Rb₃Bi₂ZrTe₆ (space group #12) was studied in r²SCAN+rVV10, where its nearest neighbours (Zr–Te) equals 2.98 Å, its nearest neighbours (Bi–Te) equals 3.14 Å and its nearest neighbours (Rb–Te) equals 3.59 Å.
Within r²SCAN+rVV10, AuSb2Te (space group R-3m) is found to have a nearest neighbours (Au–Sb) of 2.81 Å and a nearest neighbours (Sb–Te) of 3.15 Å.